Computed values

formula, space group, system, functional, remark, result
IrAl, Pm-3m, "Cl trapped at a vacancy of Ir, Cl next to 8 Al and 1 Ir, including the vacancy's formation, Cl taken from Cl2 gas, removed Ir referred to the pure element", RPBE on rescaled r2SCAN geometries, "not checked against measurements; the real crystal is probably full of vacancies, unlike this ideal one", solution energy (without zero-point energy) 4.33 eV; solution energy (with zero-point energy from r2SCAN) 4.35 eV
AlTa2C, "P6_3/mmc, hexagonal", Cu dopant on a Ta site, optB86b-vdW on r2SCAN geometries, not checked against measurements, solution energy (against bulk Cu and bulk Ta) 2.67 eV
an extra Li atom in amorphous Nb2O5, -, "charge +1, Fermi level at mid-gap, mean over cells' lowest sites", r²SCAN, not checked against measurements; a learned potential made the glass, solution energy (against bulk Li) -3.72 eV; solution energy (against a free Li atom) -5.30 eV
AlOs, "Pm-3m, cubic", "F trapped at a vacancy of Os, relative to the defect-free crystal, F adjacent to 2 Al, HF as F source and H2 as by-product, pure Os as reservoir for the removed Os", r2SCAN+rVV10 on rescaled r2SCAN geometries, not checked against measurements, solution energy (without zero-point energy) 2.28 eV; solution energy (with zero-point energy from r2SCAN) 2.20 eV